DFT results

CHGNet 0.3.0 (machine-learned potential) predicts that Hf2N (P4_2/mnm) has a volume of 15.6 Å³ per atom.
SCAN gives Tl4C3 (R-3m) (remark: doubtful: it includes the strain energy of another functional's geometry) an energy of formation of 1.59 eV per atom.
r2SCAN predicts that rhombohedral LaAlO3 (R-3c) (remark: doubtful) has a hole mass (harmonic mean over directions) of 1.642 m_e.
SevenNet-0 (machine-learned potential) gives LiBeAs (P4/nmm) (+2.25% biaxial strain in the (110) plane) (remark: without LO-TO splitting) a top optical phonon of 483 cm⁻¹.